manganese zirconium titanium oxide Mn₂ZrTiO₆ [R3], ε_[11̄00] = +1.5%, uniaxial
functional: GGA-PBEsol
remark: doubtful
electron effective mass: 2.13 m0

strontium calcium zirconium oxide Sr₂CaZr₂O₇ [I4mm]
functional: r²SCAN
electron effective mass: 0.55 m0

BaSnS2 [P21/c], +3% biaxial strain in the (010) plane, other dimensions held
functional: LDA
electron effective mass: 0.38 m0

In₂Al₃P₂As₃ [Imm2]
functional: GGA-PBEsol
electron effective mass: 0.10 m0

strontium tin selenide SrSnSe₂ [Fd3̄m]
functional: GGA-PBEsol
electron effective mass: 0.25 m0

ZrHf2O6 [C222]
functional: GGA-PBE
electron effective mass: 0.63 m0

MoSeTe [Pm]
functional: GGA-PBEsol
remark: doubtful
electron effective mass: 0.58 m0

anatase HfO₂ [I4₁/amd], (001) biaxial strain, ε∥ = +1%, ε⊥ = 0
functional: vdW-DF
electron effective mass: 0.64 m0

gallium aluminum nitride GaAlN₂ [P3m1], biaxially strained by -2% in the (0001) plane
functional: PBE+D3(BJ)
electron effective mass: 0.25 m0

SrPbHf2O6 [Pmm2]
functional: LAK
remark: doubtful
electron effective mass: 0.97 m0

ScYAl2N4 [P4/mmm]
functional: r²SCAN
electron effective mass: 0.35 m0

defect chalcopyrite HgGa₂Se₄ [I4̄], biaxially strained by -3% in the (110) plane
functional: WC
electron effective mass: 0.11 m0

HfSiC₂ [P3m1]
functional: GGA-PBEsol
electron effective mass: 0.75 m0

scandium indium nitride ScInN₂ [C2/m], (001) biaxial strain, ε∥ = +1%, ε⊥ = 0
functional: GGA-PBEsol
electron effective mass: 0.44 m0

zinc gallium aluminum oxide Zn₂Ga₃AlO₈ [R3̄m], (0001) biaxial strain, ε∥ = +1.5%, ε⊥ = 0
functional: GGA-PBEsol
electron effective mass: 0.25 m0

La₃Ti₂N₃O₄ [I4̄m2]
functional: GGA-PBEsol
electron effective mass: 0.43 m0

strontium hafnium titanium oxide Sr₃HfTi₂O₉ [P4/mmm]
functional: GGA-PBEsol
electron effective mass: 0.61 m0

yttrium aluminum oxide YAlO₃ [Imma], ε_[001] = +0.75%, uniaxial
functional: AM05
electron effective mass: 0.79 m0

CSiO4 [I41md], -2.4% uniaxial strain along [110]
functional: GGA-PBEsol
electron effective mass: 0.48 m0

Ca₅As₃H [P6₃/mcm]
functional: GGA-PBE
electron effective mass: 0.94 m0

HfGe₂TiO₈ [C2/m], biaxially strained by +2% in the (010) plane
functional: r²SCAN
electron effective mass: 0.53 m0

indium aluminum phosphide In₅AlP₆ [Cm], ε_[001] = -1.5%, uniaxial
functional: GGA-PBEsol
electron effective mass: 0.08 m0

Si₃GeAs₄SeO [P1]
functional: GGA-PBEsol
electron effective mass: 0.55 m0

indium gallium sulfide InGaS₂ [P6̄m2], ε_[11̄00] = -1.5%, uniaxial
functional: PBE+D3(BJ)
electron effective mass: 0.17 m0